Simulation summary

crystal & symmetry & system & functional & remark & result \\
\hline
FeAlCrO4 & Imma & - & DFT-r2SCAN & - & net magnetic moment μ 0.14 μ_B/atom \\
(1 0 3) defect chalcopyrite cadmium indium telluride surface & #82 & - & r2SCAN+rVV10 & - & surface formation energy 0.51 J/m^2 \\
NaMgSb & #129 & - & DFT-r2SCAN & - & mass per unit volume 3.41 g/cm^3; energy relative to competing phases -118 meV per atom; cohesive energy 2.44 eV per atom \\
(1 1 -3) double perovskite NiMnIn$_2$O$_6$ surface & - & - & r2SCAN+U & - & surface formation energy 1.48 J/m^2 \\
GaAl$_7$O$_{12}$ & #148 & - & DFT-r2SCAN & - & shear modulus 155 GPa; modulus of elasticity 386 GPa \\
SrCa(CO3)2 & Pmc21 & - & DFT-HSE06 & - & theoretical lowest direct bandgap 6.37 eV \\
A15 trimolybdenum silicide & #223 & - & DFT-r2SCAN & - & energy released in the reaction with solid sulfur 1.37 eV per S atom; first-step mass gain due to S uptake 27.1 % \\
Fe3Ru & P-6m2 & - & PBEsol+DMFT at 600 K with a fixed double counting, paramagnetic & - & E$_g$ (DMFT, paramagnetic) 0.0 eV; DFT+DMFT mass enhancement factor 2.49; DMFT electronic specific heat coefficient per formula unit 34.1 mJ/(mol K²); instantaneous local moment from dynamical mean-field theory 2.324 Bohr magnetons; long-time local moment from DMFT 1.47 Bohr magnetons \\
RbSn$_3$As$_3$ & #62 & - & r2SCAN+rVV10 & - & theoretical lowest direct bandgap 0.95 eV \\
BiCo$_3$O$_8$ & #76 & - & r2SCAN+U & - & bulk modulus B 105 GPa \\
millerite (nickel(II) sulfide) & #160 & - & DFT-r2SCAN & - & shear modulus 65 GPa; modulus of elasticity 150 GPa \\
HfFe$_4$As$_2$ & #136 & - & DFT-r2SCAN & - & volume per atom 13.9 Å³/atom \\
Sr$_2$Sn & #62 & - & AMSET (on r2SCAN's bands) & - & electron mobility in the cell 144.2 cm²/Vs; hole mobility μ$_p$ in the solar cell 40.4 cm²/Vs \\
Ba$_2$V$_3$O$_9$ & #4 & - & DFT-HSE06 & - & theoretical lowest direct bandgap 3.29 eV \\
HfCuGeAs & P4/nmm & (112) surface & DFT-r2SCAN & - & work function Φ 4.43 eV \\
Sr$_3$Al$_3$N$_5$ & #2 & - & DFT-r2SCAN & - & bulk modulus B 113 GPa \\
MnCoCuGe$_2$ & #156 & - & DFT-r2SCAN & - & mass per unit volume 7.62 g/cm^3; energy relative to competing phases 63 meV per atom; cohesive energy 4.00 eV per atom; density of states at the Fermi level 0.33 per eV per atom \\
ZnAlAsSe & Pmm2 & - & DFT-r2SCAN & - & volume per atom 22.8 Å³/atom \\
(0 1 0) YAlS$_3$ surface & #40 & - & r2SCAN+rVV10 & - & ionisation energy 7.20 eV \\
PaPt$_2$Al & #194 & - & DFT-r2SCAN & - & net magnetic moment μ 0.00 μ_B/atom \\
Na2SiP2 & Ibam & - & r2SCAN+rVV10 & - & shear modulus 15 GPa; modulus of elasticity 40 GPa \\
Sc3SbTe3 & Pmmm & - & derived from VASP (r2SCAN) and from the RPA on formation and cohesion (on r2SCAN's orbitals) & - & shift in formation energy E$_f$ on going from DFT to RPA 0.048 eV per atom \\
β-BaHf(PO$_4$)$_2$ & - & - & DFT-r2SCAN & - & bulk modulus B 73 GPa \\
CuMnTeO$_6$ & #7 & - & r2SCAN+U & - & bulk modulus B 196 GPa \\
RbHCl2 & I4/mcm & - & diffusion Monte Carlo on cohesion (with LDA's fixed nodes) & - & diffusion Monte Carlo cohesive energy 2.90 eV per atom \\
SrScSi4N7 & P63mc & - & DFT-r2SCAN & - & ΔH$_f$ -1.51 eV per atom \\
Dy3GaS6 & Cmc21 & - & r2SCAN+rVV10 & - & volume per atom 22.4 Å³/atom \\
InGa7O12 & P-1 & (110) surface & DFT-r2SCAN & - & ionisation energy 7.13 eV \\
wurtzite ZnS & P63mc & - & the relaxation of a second structure type (r2SCAN) & - & theoretical Kohn–Sham gap of the NaCl-type polymorph relative to the original structure -2.65 eV; volume change on transformation to the rock-salt structure -17.2 % \\
TiMnFe$_4$ & #164 & - & DFT-r2SCAN & - & net magnetic moment μ 1.94 μ_B/atom \\
Ca$_3$Ni$_7$B$_2$ & #166 & - & r2SCAN with the coupling to phonons & - & linear specific heat coefficient at the r2SCAN level 6.72 mJ/(mol K²) \\
PbVF$_6$ & #2 & - & DFT-r2SCAN & the magnetic order is undecided & largest site-resolved magnetic moment 0.78 Bohr magnetons; magnetization 0.10 T; energetic preference for ferromagnetism over the lowest-lying alternative ordering 0.0 meV per magnetic atom \\